DFT results

Task: estimate the r2SCAN result for galena (PbS) in Fm-3m.
Answer: formation energy from the elements -0.7 eV atom⁻¹
In the lab, it shows a formation enthalpy of -100.4 kJ/mol (298 K).

Task: estimate the r2SCAN result for AgCs in Pm-3m.
Answer: formation energy from the elements 0.1 eV atom⁻¹

Task: estimate the PBEsol result for C4Mo2ScZr in P-3m1.
Answer: formation energy from the elements -0.5 eV atom⁻¹

Q: What does r2SCAN give for NSc2Sn in P-3m1?
A: The formation energy from the elements is -1.3 eV atom⁻¹.

Task: estimate the r2SCAN result for N3NaW2 in P63/mmc.
Answer: formation energy from the elements -0.7 eV atom⁻¹

Task: estimate the r2SCAN result for Cs4InNbP4 in P21212.
Answer: formation energy from the elements -0.7 eV atom⁻¹

Task: estimate the r2SCAN+U result for B2MoNiO6 in R-3.
Answer: formation energy from the elements -2.2 eV atom⁻¹

Task: estimate the HSE06 result for AlCOSc in R-3m.
Answer: formation energy from the elements -1.8 eV atom⁻¹